First-principles data

tetragonal ordered Cs0.2Rb0.8Br (110) surface (space group #139), d_slab = 13.9 Å; PBEsol; electron affinity 1.56 eV
ScWN3 (space group P21/m), (010) surface, 3.5 Å film; HSE06; electron affinity 2.53 eV
monoclinic Pb3S2Se (010) surface (space group #11), d_slab = 8.4 Å; HSE06; electron affinity 3.02 eV
monoclinic TiGeO4 (001) surface (space group #14), d_slab = 9.8 Å; AM05; electron affinity 4.63 eV